First-principles data

polar orthorhombic hafnium dioxide (No. 29), point defect Ta_Hf, charge 0, spin 1/2, about C1 symmetry, nucleus: O with 1 Ta at 2.13 Å and 3 Hf at 2.13 to 2.23 Å, 2.13 Å from the atom with the most spin | HSE06 (remark: the electron may be partly the host's own) | ¹⁷O principal hyperfine coupling constant (smallest in magnitude) 4.67 MHz | intermediate-magnitude principal value of the ¹⁷O hyperfine tensor 6.42 MHz | largest-magnitude principal value of the ¹⁷O hyperfine tensor -8.08 MHz | core-polarisation term of the isotropic ¹⁷O HFCC 1.90 MHz
CuAu-I ordered GaInAs2 (No. 115), diffusion of interstitial Ca, an ordered alloy, path: the lowest for long-range travel within one plane, charge +2 | r2SCAN (remark: a rival form or path lies close; not checked against measurements) | lowest principal value of the elastic dipole difference, saddle point minus orientation-averaged ground state (positive = expansive) -4.6 eV | middle principal value of the elastic dipole difference between the transition state and the orientational average of the ground state, positive for expansion 5.4 eV | maximum eigenvalue of the elastic dipole difference P_saddle − ⟨P_gs⟩, with ⟨ ⟩ the average over orientations (positive = expansive) 7.2 eV